{"formula": "SrMgTaPt2", "sg": "I-4m2", "xc": "HSE06", "lowest optical phonon frequency at Γ (imaginary shown as negative) [cm⁻¹]": 98.82}